At the DFT (PBEsol) level, the (10-10) surface of CaCu₂Si (space group No. 166) (7.1 Å film) shows an E_surf of 1.45 J/m2.

At the SCAN level, a neutral tin vacancy defect in ordered Ta₀.₅Nb₀.₅Sn₂ (space group No. 140) (24-atom cell) shows a density of states within about 0.4 eV of the Fermi energy of 0.552 states/eV per atom.

At the r2SCAN+SOC level, the (10-11) surface of Mg2Rh3Ge2 (space group R-3m) (3.6 Å film) shows a density of states within about 0.2 eV of the Fermi energy of 0.668 states/eV per atom.

According to AM05, germanium on the bismuth site (site 2 of 4) in SrLa₂Bi₉ (space group No. 123) (1 in 18) has a density of states within about 0.4 eV of the Fermi energy of 0.533 states/eV per atom.